Calculated properties

Th diffusion along the coincidence interface of Ir(111) with Ta-terminated WC-type TaN(0001), matched at 16:13 surface cells, rotated by 13.9°, TaN strained by 2.7% and 2.7% | RPBE (remark: the same calculation in r2SCAN missed its lab check; an idealized interface) | energy of substitutional Th above the most favourable Th configuration there 0.00 eV | energy difference between the substitutional Th–vacancy pair on Ir sites and the most stable state of Th there 0.08 eV
thorium grain-boundary diffusion along the CSL Σ5 (310)[001] symmetric tilt boundary in face-centred cubic iridium | DFT-PBEsol (remark: the same calculation in r2SCAN missed its lab check) | energy of substitutional Th above the most favourable Th configuration there 0.00 eV | energy difference between the substitutional Th–vacancy pair on Ir sites and the most stable state of Th there 0.80 eV | energy penalty for Th as an interstitial or interstitialcy relative to its most stable state there 1.29 eV